Simulation summary

| Crystal | Space group | System | Method | Remark | Result |
|---|---|---|---|---|---|
| Hf | P63/mmc | dissolved Li | optB86b-vdW on r2SCAN geometries | the same calculation in r2SCAN missed its lab check | Q_int (equilibrium, from the most stable site) 2.29 eV |
| orthorhombic RhSi | Pnma | osmium impurity atoms dissolved, chemical-potential range limited by precipitation of the pure elements or by vacancies forming spontaneously, without other compounds as competing phases | r²SCAN | not checked against measurements | activation energy for interstitial diffusion at equilibrium under Rh-rich conditions, referenced to the most stable site 4.17 eV; activation energy for interstitial diffusion at equilibrium under Si-rich conditions, referenced to the most stable site 5.87 eV |